Calculated properties

Crystal  Space group  Theory  Elastic modulus C11 [GPa]  Elastic modulus C12 [GPa]  Elastic modulus C13 [GPa]  Elastic modulus C33 [GPa]  Elastic modulus C44 [GPa]
ordered HfGe₀.₅Sn₀.₅  R3m  PET-OMat-S (machine-learned potential)  85.89  80.11  89.31  158.9  28.98